Within HSE06, AgSrBa2 (P4/mmm, no. 123) is found to have a calculated E_gap of 0.00 eV.